DFT results

Task: estimate the DFT (PBEsol) result for NaAgF2 [P2_1/m, no. 11] (+1% uniaxial deformation along [100]).
Answer: volume 13.3 Å³/atom

Q: What does hybrid DFT (HSE06) give for HfZr3CN3 [Pmm2, no. 25]?
A: The computed band gap is 0.00 eV.

Task: estimate the hybrid DFT (HSE06) result for NaScS2 [R3m, no. 160].
Answer: computed band gap 2.77 eV

Task: estimate the DFT (PBEsol) result for PtAgGa6 [P-6m2, no. 187].
Answer: lowest optical phonon at the zone centre (negative if imaginary) -60.09 cm⁻¹

Q: What does DFT (PBEsol) give for ZrRhAl5 [P4/mmm]?
A: The phonon-limited resistivity at 300 K is 11.8 μΩ cm.

Task: estimate the v2-sregTM result for kotulskite (PdTe) (+2.4% uniaxial deformation along [1-100]).
Answer: density of states within about 0.2 eV of the Fermi level 0.523 states/eV per atom

Task: estimate the DD-RSH-CAM result for Ca3Al2O6 [I4/mmm, no. 139].
Answer: computed smallest direct gap 6.334 eV

Task: estimate the DFT (r2SCAN) result for Hf2ZrGeO8 [C222, no. 21].
Answer: static permittivity 13.4

Task: estimate the SCAN result for B3As2Sb [I-4m2, no. 119].
Answer: volume 15.1 Å³/atom

Q: What does AM05 give for In2BP3 [I-4m2, no. 119] (ε_biax = -1.2% in the (001) plane)?
A: The volume is 19.9 Å³/atom.

Q: What does HSE06+BSE give for SiSSe [Ima2, no. 46]?
A: The binding energy of the lowest direct exciton is 0.778 eV and the refractive index at 589 nm with excitons is 2.336.

Q: What does HSE03+SOC give for AgCuZnSiSe4 [I-4, no. 82]?
A: The mean electron mass is 0.14 m_e.

Q: What does DFT (PBEsol) give for Ba2PdGe [R3m, no. 160]?
A: The volume is 37.5 Å³/atom.

Q: What does PBEsol+D3(BJ) give for Ba2AgCuAs2 [P-6m2]?
A: The density of states within about 0.2 eV of the Fermi level is 0.073 states/eV per atom.

Task: estimate the hybrid DFT (HSE06) result for CaBeZn2S4 [P3m1, no. 156].
Answer: computed band gap 3.40 eV

Q: What does rVV10 give for VPt2S5Se [P3m1]?
A: The volume is 19.6 Å³/atom.

Q: What does DFT (r2SCAN) give for SnPb3SeTe3 [R3m]?
A: The lattice constant a is 4.528 Å, the lattice constant c is 44.37 Å, the density is 7.601 g/cm³ and the mean distance to the nearest neighbour is 3.174 Å.

Task: estimate the SCAN result for HfTi2S3 [P-62c, no. 190].
Answer: density of states within about 0.4 eV of the Fermi level 0.211 states/eV per atom

Experiment gives unstrained ZnS (phase not stated) a band gap of 3.54 eV (298 K).
Task: estimate the mBJ result for ZnS [P3m1, no. 156] (ε_biax = -1% in the (10-10) plane).
Answer: computed band gap 3.72 eV

Task: estimate the HSEsol result for BaY2O4 [Cmcm, no. 63] (using the BaLa2O4 cell parameters).
Answer: computed smallest direct gap 4.503 eV

Q: What does DFT (r2SCAN) give for BaPb3S4 [Cmmm] (-1.6% uniaxial strain along [010]) (remark: without LO-TO splitting)?
A: The top optical phonon is 259 cm-1.

Task: estimate the optPBE-vdW result for AgCuHgSnTe4 [I-4, no. 82] (at 4 GPa).
Answer: computed band gap 0.00 eV

Q: What does evGW@r2SCAN give for ScCuSeTe [R-3m, no. 166]?
A: The computed smallest direct gap is 2.612 eV.

Q: What does PET-OMAD-S (machine-learned potential) give for NbAgCu4 [F-43m] (remark: without LO-TO splitting)?
A: The top optical phonon is 359 cm-1.

Task: estimate the PET-OMAD-S (machine-learned potential) result for Sr4GeS5 [I4/mmm, no. 139].
Answer: shear modulus (Hill average) 32.49 GPa, Young's modulus (Hill average) 81.32 GPa, elastic constant C11 96.42 GPa, elastic constant C12 48.32 GPa, elastic constant C13 19.53 GPa and elastic constant C33 123.5 GPa

When unstrained PbSe (NaCl type, Fm-3m) is measured, a = 6.127 Å (300 K) and the density is 8.274 g/cm³ (300 K).
Task: estimate the hybrid DFT (HSE06) result for B1 PbSe (-3.6% uniaxial deformation along [111]).
Answer: lattice constant a 6.150 Å, density 8.183 g/cm³, mean distance to the nearest neighbour 3.075 Å, shortest distance from Pb to its first shell of neighbours 3.075 Å, longest distance from Pb to its first shell of neighbours 3.075 Å and mean transverse strain 1.248 %

In the lab, unstrained SiO2 (amorphous, fused quartz) shows a static permittivity of 3.9 (at 1 MHz).
Task: estimate the DFT (PBEsol) result for SiO2 [C2, no. 5] (+1.5% axial strain along [100] at fixed cross-section).
Answer: static permittivity 3.5

Q: What does DFT (r2SCAN) give for ZrVW2 [P4/mmm] (on the lattice of NbVW2)?
A: The lowest optical phonon at the zone centre (negative if imaginary) is 91.82 cm⁻¹, the resistivity from phonons at 300 K (in the basal plane) is 17.74 μΩ cm, the resistivity from phonons at 300 K (along c) is 21.85 μΩ cm, the electron-phonon coupling constant λ is 0.998 and the electrons' mean free path at 300 K is 3.221 nm.

Task: estimate the DFT (PBEsol) result for Ca3MgPBiI2 [Pm, no. 6].
Answer: energy of formation -1.21 eV/atom

Q: What does HISS give for RhSn2 [Fm-3m, no. 225] (ε_biax = +1% in the (001) plane)?
A: The lowest optical phonon at the zone centre (negative if imaginary) is 138.1 cm⁻¹.

Task: estimate the optB88-vdW result for Ta2WAl9 [Fmmm].
Answer: volume 15.7 Å³/atom

Task: estimate the DFT (PBEsol) result for Ti2Sn2Te3SSe4 [P1, no. 1].
Answer: shear modulus (Hill average) 8.07 GPa, Young's modulus (Hill average) 20.41 GPa, highest zone-centre vibration of the computed cell 407.2 cm⁻¹, energy of mixing from TiSnS2Se2 and TiSnTe2Se2 in the C2 structure 1.402 meV/atom, Poisson's ratio (Hill average) 0.266 and longitudinal speed of sound in a polycrystal 2.275 km/s